Computed values

With DD-PBE0, we obtain for Cl on O's site in amorphous InGaZnO4 (at an O site originally bonded to Ga at 1.90 Å, Zn at 2.13 Å, In at 2.18 Å, In at 2.25 Å) (remark: a learned potential made the glass; not checked against measurements; one site in one model; includes a lasting rearrangement of the glass) a reaction energy of filling the O vacancy (negative if favourable) (from ½Cl2, charge 0 when empty and +1 when filled, Fermi level at the conduction band minimum) of -1.83 eV and a reaction energy of filling the O vacancy (negative if favourable) (from ½Cl2, charge +2 when empty and +1 when filled, Fermi level at the conduction band minimum) of -2.70 eV. Calculations on the gas-phase ion-pair formation e⁻ + Ta(NtBu)F3 → TaF3⁻ + NtBu⁺ (rearranged) + e⁻ with r2SCAN-D4//ωB97X-D3(BJ) (remark: not checked against measurements) yield a thermochemical threshold energy at 0 K of 11.07 eV. With HSE06, we obtain for Cl on O's site in amorphous In-Ga-Zn oxide (In:Ga:Zn = 2:1:1) (at an O site originally bonded to Zn at 1.94 Å, In at 2.12 Å, In at 2.14 Å, In at 2.19 Å) (remark: a learned potential made the glass; not checked against measurements; one site in one model; includes a lasting rearrangement of the glass) a reaction energy of filling the O vacancy (negative if favourable) (from ½Cl2, charge 0 when empty and +1 when filled, Fermi level at the conduction band minimum) of -1.61 eV and a reaction energy of filling the O vacancy (negative if favourable) (from ½Cl2, charge +2 when empty and +1 when filled, Fermi level at the conduction band minimum) of -1.89 eV. With rev-vdW-DF2, we obtain for the reaction CH3CH2CHC* → CH3CHCHC* + H* on Ir(111) a C-H distance in the transition state (breaking bond) of 1.50 Å, a magnitude of the transition state's imaginary frequency (rigid slab) of 748 cm-1, a net Bader charge on the adsorbate in the transition state of -0.25 e and a zero-point correction to the forward barrier of -0.14 eV. Calculations on the gas-phase dissociative ionization e⁻ + FeCp(OH) → Fe(OH) + Cp⁺ + 2 e⁻ with ωB97M-V//ωB97X-D3(BJ) (remark: not checked against measurements; a ground state's spin is unsure) yield a thermochemical threshold energy at 0 K of 12.05 eV. With transition-state theory on r2SCAN+rVV10, we obtain for Mo(CO)6 adsorbed on a full inhibitor layer of hexafluoroacetylacetone (enol) (bound by Hhfac → C5HO2F6* + ½ H2; 2.0 per nm²), less one molecule per cell, on bare W(110) (1.48 nm² cell) (remark: not checked against measurements; with estimated vibrations) a Arrhenius activation energy of molecular desorption (250 °C) of 4.16 eV, a log10 of the prefactor of molecular desorption in s⁻¹ (250 °C) of 19.5, a log10 of the rate constant of molecular desorption in s⁻¹ (150 °C) of -30.0, a log10 of the rate constant of molecular desorption in s⁻¹ (250 °C) of -20.5 and a log10 of the rate constant of molecular desorption in s⁻¹ (350 °C) of -14.1. Calculations on an O vacancy near the interface of La-doped HfO2/SiO2 on Si(001) (4.8 Å into the amorphous HfO2 from interface 2, the first interface of SiO2 with HfO2, total charge +1, reaction: H in the O vacancy → the vacancy + H on a nearby anion) with HSE06 + transition-state theory with a kT/h prefactor (remark: one path at one site in one model; not checked against measurements) yield a log10 of the zero-point-corrected forward rate per second (at 125 °C) of -21.8 and a log10 of the zero-point-corrected forward rate per second (at 400 °C) of -7.4. With harmonic transition-state theory on rev-vdW-DF2, we obtain for the dissociation step *CCCHCCHCC → *CCHCCHCC + *C on the (10-15) facet of Ru (remark: this method missed its lab check on barriers; the barrier may be too low, as DFT didn't follow the whole path) a log10 of the forward rate constant in s⁻¹ (200 °C) of -0.2, a log10 of the forward rate constant in s⁻¹ (300 °C) of 2.0, a log10 of the forward rate constant in s⁻¹ (400 °C) of 3.6 and a log10 of the backward rate constant in s⁻¹ (300 °C, per site at unit coverages) of 0.1. With r2SCAN+rVV10 on rescaled r2SCAN geometries, we obtain for the bound H–vacancy pair, with the vacancy on the Os site, in cubic OsAl (space group Pm-3m, No. 221) (remark: not checked against measurements) a log10 of the vacancies per host atom needed to trap half of the H (100 °C) of -11.8, a log10 of the vacancies per host atom needed to trap half of the H (400 °C) of -6.7 and a log10 of the vacancies per host atom needed to trap half of the H (800 °C) of -4.3. Calculations on the reaction Ge-H* + GeH4 → Ge-GeH3* + H2 on Ge(100)-(2×1), with one H on each dimer atom (1.28 nm² cell, gas at 10 Pa) with transition-state theory on HSE06-D3(BJ)//r2SCAN+rVV10 (remark: not checked against measurements; other bonds change too) yield a log10 of the rate constant of desorption of the gaseous product in s⁻¹ (250 °C) of 12.1. Calculations on the C-K pair (C<sub>O</sub>–K<sub>i</sub>) in low quartz (silica) (charge +1, C1 symmetry, local vibrational mode: the only one, an asymmetric Si-C-Si stretch, in a phonon gap) with r2SCAN (remark: its lab check passed, but had no case like this) yield a harmonic wavenumber of 1024 cm-1. Calculations on tetragonal YNi<sub>2</sub>Ge<sub>2</sub> (space group I4/mmm, No. 139) with r2SCAN (remark: not checked against measurements) yield a ballistic conductance per area (across the (001) plane) of 0.712 ×10¹⁵ S/m², a ballistic conductance per area (across the (100) plane) of 0.620 ×10¹⁵ S/m², a ballistic conductance per area (across the (110) plane) of 0.602 ×10¹⁵ S/m², a ballistic conductance per area (across the (101) plane) of 0.663 ×10¹⁵ S/m², a ballistic conductance per area (across the (111) plane) of 0.628 ×10¹⁵ S/m² and a ballistic conductance per area (mean over all planes) of 0.669 ×10¹⁵ S/m². Calculations on the reaction Rh(EtCp)(chd)* + O* → Rh(chd)* + cyclo[C(CH2CH3)(O)CHCHCHCH]* on Rh(211) (chd: 1,3-cyclohexadiene) with harmonic transition-state theory on optB88-vdW//rev-vdW-DF2 (remark: the same calculation in rev-vdW-DF2 missed its lab check on barriers; a much lower path may exist; only an estimate, as no saddle converged) yield a log10 of the forward rate constant in s⁻¹ (200 °C, per site at unit coverages) of -12.8, a log10 of the forward rate constant in s⁻¹ (300 °C, per site at unit coverages) of -8.2, a log10 of the forward rate constant in s⁻¹ (400 °C, per site at unit coverages) of -4.9 and a log10 of the backward rate constant in s⁻¹ (300 °C, per site at unit coverages) of -12.6. Calculations on an As dopant on a Zr site (As<sub>Zr</sub>) in orthorhombic zirconia (space group Pca2<sub>1</sub>, No. 29) (μ<sub>i</sub> = μ<sub>i</sub>(pure element) for every species) with rev-vdW-DF2 with HSE06 band edges (remark: not checked against measurements) yield a formation energy with Fermi level in mid gap of 7.51 eV and a most stable charge with Fermi level in mid gap of -1 e. Calculations on the reaction Mo(CO)6 → MoC6O6(NH2)* (in which the surface's Si-N bond parts, with what it took from the surface in brackets) at a full inhibitor layer of benzenethiol (bound by PhSH + NH2* → C6H5S* + NH3; 3.4 per nm²) on a-Si<sub>3</sub>N<sub>4</sub> with 4.3 NH<sub>2</sub>/nm² and 4.3 NH/nm² (slab cell with a surface area of 1.16 nm²) with r2SCAN+rVV10 (remark: one patch of a glass that a learned potential made; the slab has a lower form) yield a Bader charge of the reacting Si atom at the transition state of 3.16 e, a Bader charge of the reacting N atom at the transition state of -1.66 e, a Bader charge of the reacting C atom at the transition state of 0.92 e and a Bader charge of the reacting O atom at the transition state of -1.29 e. Calculations on N_O in amorphous Ga-Zn oxide (Ga:Zn = 1:1) (in place of an O atom that was bonded to Ga at 1.84 and 1.89 Å and Zn at 1.91 Å, Fermi level at the bottom of the conduction band, with 1/2 N<sub>2</sub> and 1/2 O<sub>2</sub> as references) with HISS (remark: a learned potential made the glass; not checked against measurements, and a related check on crystals missed; one site in one model) yield a formation energy (charge +1) of 6.45 eV and a formation energy (charge -1) of 2.91 eV. Calculations on tetragonal Pd<sub>5</sub>ZnP (space group P4/mmm, No. 123) with r2SCAN (remark: not checked against measurements) yield a share of the projected density of states at the Fermi level (Pd s orbitals) of 12 %, a share of the projected density of states at the Fermi level (Pd p orbitals) of 7 %, a share of the projected density of states at the Fermi level (Pd d orbitals) of 54 %, a share of the projected density of states at the Fermi level (Zn s orbitals) of 7 %, a share of the projected density of states at the Fermi level (Zn p orbitals) of 1 % and a share of the projected density of states at the Fermi level (Zn d orbitals) of 1 %. With r2SCAN ΔSCF, we obtain for an O atom (neighbours Ga at 1.93 Å (which has 4 O), Zn at 2.00 Å (4 O), Zn at 2.00 Å (4 O), In at 2.51 Å (5 O); 2.87 Å from the defect) at an O vacancy (charge +2; the missing O was bonded to 1 In and 2 Zn; nearest metals In at 2.3 Å, Zn at 2.6 Å, Zn at 2.9 Å, Zn at 2.9 Å and Zn at 3.1 Å) in amorphous In-Ga-Zn oxide (In:Ga:Zn = 1:3:6) (remark: not checked against measurements; a learned potential made the glass; without the cell's charged background, about 0.2 eV higher per unit of positive charge) a core-level O 1s binding-energy shift (relative to its element's mean in the defect-free film) of 0.35 eV. With harmonic transition-state theory on rev-vdW-DF2, we obtain for cleavage of hydrogen from surface-bound CH<sub>3</sub>CH(CH<sub>3</sub>)NH<sub>2</sub>, with CH<sub>3</sub>CH(CH<sub>3</sub>)NH and H both staying adsorbed, on θ-CuAl<sub>2</sub>(001) terminated by aluminum (remark: this method missed its lab check on barriers) a log10 of the forward rate constant in s⁻¹ (200 °C) of 5.8, a log10 of the forward rate constant in s⁻¹ (300 °C) of 7.1, a log10 of the forward rate constant in s⁻¹ (400 °C) of 8.0, a log10 of the backward rate constant in s⁻¹ (300 °C, per site at unit coverages) of 2.6 and a log10 of the reaction probability per collision from the gas (300 °C) of -0.4. With ωB97M(2)//PBE0-D3(BJ), we obtain for the gas-phase reaction PbI2 → PbI + I (remark: spin-orbit coupling is treated only roughly) a bond dissociation enthalpy at 298 K of 216.1 kJ/mol. Calculations on an In atom (with a share of the trapped electrons; neighbours O at 2.19, 2.28, 2.39 and 2.47 Å; nearest metal In at 2.80 Å; 2.52 Å from the defect) at interstitial H (charge -1; as a hydroxyl; nearest metals Zn at 2.2 Å, In at 2.5 Å, In at 2.6 Å, Ga at 2.7 Å and Zn at 2.7 Å) in amorphous In-Ga-Zn oxide (In:Ga:Zn = 2:2:1) with HSE06 on r2SCAN geometries (remark: such values missed their lab check, which had only other elements; a learned potential made the glass; metals trap two of the electrons, and in HSE06 such forms are almost never as stable as charge +1; includes a lasting rearrangement of the glass; the sign means little, as η is near 1) yield a quadrupole coupling C_Q of ¹¹⁵In of 293 MHz and a field-gradient asymmetry η of 0.91. With HSE06 + Boltzmann transport with a constant mean free path, we obtain for monoclinic Ni<sub>3</sub>Sn<sub>4</sub> (space group C2/m, No. 12) (relaxed using the r2SCAN functional, b the shortest axis and a the longest) (remark: the same calculation in r2SCAN missed its lab check; so anisotropic that a polycrystal's value can lie far from the mean) an apparent carrier density from the size of the mean Hall coefficient at 295 K of 1.90 ×10²² cm⁻³ and a Hall mobility at 295 K per nm of mean free path of 2.36 cm²/(V s). Calculations on a Ga atom (bonded to 4 O at 1.83 to 1.88 Å) in amorphous In-Ga-Zn-O (In:Ga:Zn = 1:1:2) (quenched sample no. 5, free of defects) with r2SCAN with semicore states (remark: such values missed their lab check; a learned potential made the glass) yield a quadrupole coupling C_Q of ⁷¹Ga of -10.2 MHz. With PBEsol on HSE06 geometries, we obtain for a N dopant on an O site (N<sub>O</sub>) in monoclinic ordered Hf<sub>0.5</sub>Zr<sub>0.5</sub>O<sub>2</sub> (space group Pc, No. 7) (polar orthorhombic phase, Hf and Zr in alternate (001) planes, charge 0, spin 1/2, on the O site with 2 Hf and 1 Zr at a mean 2.11 Å, about C1 symmetry, nucleus: Zr with 6 O at 2.04 to 2.29 Å and 1 N at 2.20 Å, 2.2 Å from the atom with the most spin) (remark: this charge is never the stable one; the isotropic part is numerically unsure by about 3 MHz; the isotropic part lacks core polarization) an isotropic ⁹¹Zr hyperfine coupling a of 7.80 MHz. With HSE06, we obtain for interstitial H in BN (space group F-43m) (charge 0, spin 1/2, about C3v symmetry) a net spin on all the B atoms of 0.56 electrons, a net spin on all the H atoms of 0.15 electrons and a net spin on all the N atoms of 0.28 electrons. With LDA, we obtain for Hf-substituted anatase TiO<sub>2</sub> (1 Hf on Ti sites per 8 formula units) ((101) film at +2% biaxial strain, space group P1, the ideal anatase cell's axes, single domain at 0 K and fixed strain) (remark: the same calculation in r2SCAN+rVV10 missed its lab check; the cell is polar, so this may be a frozen ferroelectric's response; r2SCAN+rVV10 missed a lab check of how strain shifts anatase's soft mode) a polarization induced by 1 MV/cm (normal to the film, in the softer sense) of 3.93 μC/cm² and an energy density stored at 1 MV/cm (normal to the film, in the softer sense) of 1.96 J/cm³. With r2SCAN+rVV10 + SOC, we obtain for iron substituting for tungsten next to one hydrogen adatom in free-standing monolayer 2H-WSe<sub>2</sub> (remark: the same atoms are lower as another defect; such values missed their lab check) a transition level above valence band (-1/-2) of 2.04 eV, a transition level below conduction band (-1/-2) of -0.63 eV and a transition level relative to the vacuum level (-1/-2) of -3.05 eV. With LDA, we obtain for dual cation-doped m-Hf<sub>0.5</sub>Zr<sub>0.5</sub>O<sub>2</sub> (P21/c) with Gd on 6.25% and Sc on 6.25% of cation sites and charge-compensating vacancies on 3.12% of O sites (σ = 0, single SQS configuration, Hf<sub>14</sub>Zr<sub>14</sub>Gd<sub>2</sub>Sc<sub>2</sub>O<sub>62</sub>) (remark: not checked against measurements) a shortest edge of the pseudocubic cell of 5.121 Å, a middle edge of the pseudocubic cell of 5.151 Å and a longest edge of the pseudocubic cell of 5.268 Å. With r2SCAN-D4//ωB97X-D3(BJ), we obtain for the dipolar dissociation (DD) channel e⁻ + InCl<sub>2</sub>(NH<sub>2</sub>) → [NH<sub>2</sub>]⁻ + [InCl<sub>2</sub>]⁺ + e⁻ (gas phase) (remark: not checked against measurements) a thermochemical threshold energy at 0 K of 10.39 eV. Calculations on Mo on Ga's site in beta-Ga2O3 (space group C2/m) (on the 4i site with 4 O neighbours at a mean 1.85 Å) with HSE06 yield a distance from the Mo atom to its nearest neighbour, O (charge +3) of 1.74 Å, a displacement of the Mo atom from the lattice site (charge +3) of 0.04 Å, a distance from the Mo atom to its nearest neighbour, O (charge +2) of 1.79 Å, a displacement of the Mo atom from the lattice site (charge +2) of 0.17 Å, a distance from the Mo atom to its nearest neighbour, O (charge +1) of 1.85 Å and a displacement of the Mo atom from the lattice site (charge +1) of 0.29 Å. With B2GP-PLYP-D3(BJ)//ωB97X-D3(BJ), we obtain for gaseous OsF3⁺ (triplet, cation of: osmium trifluoride) (remark: the singlet is spin-contaminated, so the true gap is probably about twice this) an electronic energy of the singlet relative to the triplet of 0.44 eV. With r2SCAN+rVV10, we obtain for N2O adsorbed on 4H-SiC(0001), with one OH on each top Si atom (coverage 1.02 per nm², intact) (remark: an idealized termination) a shortest hydrogen bond (O-H···O, from the surface's H to the acceptor) of 2.22 Å, a largest change in N-N bond length on adsorption of -0.001 Å and a largest change in N-O bond length on adsorption of 0.001 Å.